Simulation summary

Calculations on gaseous IrO2(OH)2 (name: dihydroxodioxoiridium) with ωB97X-D3(BJ) yield a minimum center–ligand bond length r(Ir–O) of 1.702 Å, a longest Ir(center)–O(ligand) distance of 1.907 Å, a smallest O–Ir–O bond angle of 79 degrees and a largest ∠O–Ir–O of 116 degrees.